| Formula | Symmetry | System | Theory | Remark | Result |
|---|---|---|---|---|---|
| TaPd | P4/nmm | (001) face | r2SCAN | on (001), next to Pd | dissociative adsorption barrier of gas-phase CH$_{4}$ (r2SCAN) 1.356 eV; energy of the CH$_{4}$ dissociation transition state with the r2SCAN functional 1.36 eV |
| Ti$_{5}$V | Amm2 | (100) face | r2SCAN | on the Ti side of (100), next to Ti | dissociative adsorption barrier of gas-phase CH$_{4}$ (r2SCAN) 0.357 eV; energy barrier for CH$_{4}$ dissociation from the molecularly adsorbed state (r²SCAN) 0.48 eV; energy of the CH$_{4}$ dissociation transition state with the r2SCAN functional 0.36 eV; adsorption energy ΔE$_{ads}$ of CH$_{4}$ dissociated into neighboring fragments, calculated with r2SCAN -1.65 eV |
| Cr$_{3}$MnGa$_{2}$ | P4mm | (110) face | r2SCAN | on (110), next to Cr | dissociative adsorption barrier of gas-phase CH$_{4}$ (r2SCAN) 1.268 eV; adsorption energy ΔE$_{ads}$ of CH$_{4}$ dissociated into neighboring fragments, calculated with r2SCAN 0.50 eV; energy of the CH$_{4}$ dissociation transition state with the r2SCAN functional 1.27 eV |
| alpha-Y | - | (0001) face | r2SCAN | on (0001) | dissociative adsorption barrier of gas-phase CH$_{4}$ (r2SCAN) 0.712 eV; energy of the CH$_{4}$ dissociation transition state with the r2SCAN functional 0.71 eV; adsorption energy ΔE$_{ads}$ of CH$_{4}$ dissociated into neighboring fragments, calculated with r2SCAN -1.29 eV |
| Mg$_{2}$RhZn$_{3}$ | R-3m | (10-11) face | r2SCAN | on (10−11), C next to Mg, H to Mg and Rh | dissociative adsorption barrier of gas-phase CH$_{4}$ (r2SCAN) 1.387 eV; energy of the CH$_{4}$ dissociation transition state with the r2SCAN functional 1.39 eV |
| Y$_{2}$Rh$_{2}$Ga | Immm | (112) face | r2SCAN | on (112), C next to Y, H to Rh and Y | dissociative adsorption barrier of gas-phase CH$_{4}$ (r2SCAN) 0.677 eV; energy barrier for CH$_{4}$ dissociation from the molecularly adsorbed state (r²SCAN) 0.92 eV; energy of the CH$_{4}$ dissociation transition state with the r2SCAN functional 0.68 eV; adsorption energy ΔE$_{ads}$ of CH$_{4}$ dissociated into neighboring fragments, calculated with r2SCAN -0.41 eV |
| Zr2Zn3Ga | R-3m | (0001) surface | r2SCAN | on the Zr side of (0001), next to Zr | dissociative adsorption barrier of gas-phase CH$_{4}$ (r2SCAN) 0.824 eV; energy barrier for CH$_{4}$ dissociation from the molecularly adsorbed state (r²SCAN) 1.08 eV; energy of the CH$_{4}$ dissociation transition state with the r2SCAN functional 0.82 eV; adsorption energy ΔE$_{ads}$ of CH$_{4}$ dissociated into neighboring fragments, calculated with r2SCAN -0.01 eV |
| rock-salt HfC | Fm-3m | (100) surface | r2SCAN | on (100), C next to Hf, H to C and Hf | dissociative adsorption barrier of gas-phase CH$_{4}$ (r2SCAN) 1.129 eV |
| Sb3AsTe6 | R3m | (11-20) surface | r2SCAN | on (11−20), C next to Sb, H to Te | dissociative adsorption barrier of gas-phase CH$_{4}$ (r2SCAN) 2.382 eV; energy barrier for CH$_{4}$ dissociation from the molecularly adsorbed state (r²SCAN) 2.47 eV; energy of the CH$_{4}$ dissociation transition state with the r2SCAN functional 2.38 eV; adsorption energy ΔE$_{ads}$ of CH$_{4}$ dissociated into neighboring fragments, calculated with r2SCAN 1.21 eV |
| Ca$_{2}$Ni$_{6}$P$_{3}$ | P-62m | (0001) face | r2SCAN | on the Ca2Ni3 side of (0001), C next to Ca and Ni, H to Ni | dissociative adsorption barrier of gas-phase CH$_{4}$ (r2SCAN) 0.492 eV; energy barrier for CH$_{4}$ dissociation from the molecularly adsorbed state (r²SCAN) 0.65 eV; energy of the CH$_{4}$ dissociation transition state with the r2SCAN functional 0.49 eV; adsorption energy ΔE$_{ads}$ of CH$_{4}$ dissociated into neighboring fragments, calculated with r2SCAN -1.16 eV |
| La3AuCl3 | I4132 | (100) surface | r2SCAN | on (100), C next to La, H to Au and La | dissociative adsorption barrier of gas-phase CH$_{4}$ (r2SCAN) 0.735 eV; energy barrier for CH$_{4}$ dissociation from the molecularly adsorbed state (r²SCAN) 0.96 eV; energy of the CH$_{4}$ dissociation transition state with the r2SCAN functional 0.73 eV; adsorption energy ΔE$_{ads}$ of CH$_{4}$ dissociated into neighboring fragments, calculated with r2SCAN -0.74 eV |
| cubic HfV$_{2}$O$_{7}$ | Pa-3 | (100) face | r2SCAN | on (100), C next to Hf, H to O | dissociative adsorption barrier of gas-phase CH$_{4}$ (r2SCAN) 1.3 eV; energy of the CH$_{4}$ dissociation transition state with the r2SCAN functional 1.30 eV |